Simulation summary

DFT (PBEsol) predicts that orthorhombic Zn2AuCdY4 (Pmm2, no. 25) (+2.25% biaxial strain parallel to (100), zero out-of-plane strain) has a density of states within about 0.2 eV of the Fermi energy of 0.904 states/eV per atom, a ΔE vs. the undeformed cell of 10.25 meV/atom and a mean in-plane stress σ∥ (positive = tensile) of 3.227 GPa.
DFT (PBEsol) predicts that monoclinic Ni3PtGe4 (Pm, no. 6) (ε = +4.5% along [010], all other strain components zero) has a density of states within about 0.2 eV of the Fermi energy of 0.346 states/eV per atom, a ΔE vs. the undeformed cell of 16.93 meV/atom and a tension-positive uniaxial stress of 8.424 GPa.
AM05 predicts that Mg2ZnAl (P63/mmc) has a density of states within about 0.2 eV of the Fermi energy of 0.332 states/eV per atom.
HSE06 hybrid DFT predicts that tetragonal Y2NBi (P4/nmm, no. 129) (sheared by +6.75% between the [100] and [001] axes) has a density of states within about 0.2 eV of the Fermi energy of 0.034 states/eV per atom.
PBEsol+U gives orthorhombic CuLu2N3 (Immm, no. 71) a density of states within about 0.2 eV of the Fermi energy of 0.449 states/eV per atom.
DFT (PBEsol) predicts that trigonal Zn3Cu2MgSi2 (P3m1, no. 156) has a density of states within about 0.2 eV of the Fermi energy of 0.283 states/eV per atom.
r2SCAN meta-GGA predicts that tetragonal Cu2AgCl4 (P-42m, no. 111) (at 4 GPa) (remark: doubtful: the average over energy may be far from the value at the Fermi level itself, and can even change the other way) has a density of states within about 0.2 eV of the Fermi energy of 0.979 states/eV per atom.
TM predicts that rhombohedral WTi4C4N (R-3m, no. 166) has a density of states within about 0.2 eV of the Fermi energy of 0.338 states/eV per atom.
TASK predicts that monoclinic V3Te2Se4 (Cm, no. 8) has a density of states within about 0.2 eV of the Fermi energy of 0.451 states/eV per atom.
TM predicts that tetragonal Nb2Si3C5 (I-4m2, no. 119) ((001) in-plane biaxial strain of -1.2%) has a density of states within about 0.2 eV of the Fermi energy of 0.261 states/eV per atom.
DFT (PBEsol) gives cubic Ni4PdTi (F-43m, no. 216) a density of states within about 0.2 eV of the Fermi energy of 1.063 states/eV per atom.
DFT (PBEsol) predicts that rhombohedral Mo3Ti (R-3m, no. 166) ((11-20) in-plane biaxial strain of +1.5%) has a density of states within about 0.2 eV of the Fermi energy of 0.807 states/eV per atom, an average band velocity magnitude at EF of 5.283 10⁵ m/s, a ΔE vs. the undeformed cell of 6.859 meV/atom and a mean in-plane stress σ∥ (positive = tensile) of 4.891 GPa.
DFT-LDA gives La4Tl2O (I4/mmm) a density of states within about 0.2 eV of the Fermi energy of 0.855 states/eV per atom.
r2SCAN+D3(BJ) predicts that monoclinic Ge2S2SeTe (Pm, no. 6) ((100) in-plane biaxial strain of +0.5%) has a density of states within about 0.2 eV of the Fermi energy of 0.247 states/eV per atom, a ΔE vs. the undeformed cell of 0.518 meV/atom and a mean in-plane stress σ∥ (positive = tensile) of 0.763 GPa.
r2SCAN meta-GGA gives tetragonal Pt5Mn4 (I4/mmm, no. 139) (remark: not the ground state) a density of states within about 0.2 eV of the Fermi energy of 0.382 states/eV per atom, a near-EF spin polarization of 1.38 % and a largest single-site spin moment (m_max) of 4.152 μB.
SOGGA predicts that cubic Ti3As (Pm-3n, no. 223) has a density of states within about 0.2 eV of the Fermi energy of 1.459 states/eV per atom.
r2SCAN meta-GGA predicts that tetragonal In2Bi2La2O (I4/mmm, no. 139) has a density of states within about 0.2 eV of the Fermi energy of 0.527 states/eV per atom, a GH of 13.73 GPa, a polycrystalline Young's modulus (Hill) of 37.16 GPa, an elastic stiffness c11 of 53.10 GPa, an elastic stiffness c12 of 31.73 GPa and an elastic stiffness c13 of 29.12 GPa.
DFT (PBEsol) gives Fe3Al (I4/mmm) (-1% biaxial strain in the (001) plane) a density of states within about 0.2 eV of the Fermi energy of 0.979 states/eV per atom, a near-EF spin polarization of -35.51 %, a largest single-site spin moment (m_max) of 2.300 μB, a ΔE vs. the undeformed cell of 1.402 meV/atom and a mean in-plane stress σ∥ (positive = tensile) of -1.346 GPa. In the lab, unstrained Fe3Al (phase not stated) shows an ordered moment of 1.46 μB (for Fe, Fe_A site, simple-cubic sublattice, neutron diffraction).
r2SCAN+SOC predicts that CsCl-type PdMn ((111) in-plane biaxial strain of -1%) (remark: not the ground state) has a density of states within about 0.2 eV of the Fermi energy of 0.505 states/eV per atom, a largest single-site spin moment (m_max) of 4.088 μB and a largest absolute orbital contribution to an atom's magnetic moment of 0.025 μB. When unstrained PdMn (P4/mmm) is measured, the ordered moment is 4.4 μB (for Mn, neutron diffraction).
WC predicts that hcp Mn (P63/mmc) (at 10 GPa, started as hcp) has a density of states within about 0.2 eV of the Fermi energy of 1.265 states/eV per atom and a relative enthalpy ΔH vs. the P63/mmc polymorph of -14.16 meV/atom.
vdW-DF-cx predicts that tetragonal In5RhHf (P4/mmm, no. 123) has a density of states within about 0.2 eV of the Fermi energy of 0.414 states/eV per atom.
HSE06 hybrid DFT predicts that tetragonal NiMoV2 (P4/mmm, no. 123) (at 6 GPa) has a density of states within about 0.2 eV of the Fermi energy of 0.890 states/eV per atom and an average band velocity magnitude at EF of 2.917 10⁵ m/s.
r2SCAN+SOC gives Sc2SbS (R-3m) a density of states within about 0.2 eV of the Fermi energy of 0.460 states/eV per atom.
DFT (PBEsol) gives rhombohedral GaIr (R-3m, no. 166) a density of states within about 0.2 eV of the Fermi energy of 0.595 states/eV per atom, an average band velocity magnitude at EF of 6.413 10⁵ m/s and an E − E(Pnma) of 13.46 meV/atom.